| crystal | functional | remark | hopping rate per path in the easiest direction at 25 °C [s⁻¹] | hopping rate per path in the easiest direction at 100 °C [s⁻¹] | hopping rate per path in the easiest direction at 250 °C [s⁻¹] | hopping rate per path in the easiest direction at 400 °C [s⁻¹] |
|---|---|---|---|---|---|---|
| a single Sb adatom on Mo(110) | transition-state theory on r2SCAN+rVV10 | this method missed its lab check on barriers | 72 | 9000 | 2.2e+06 | 4.6e+07 |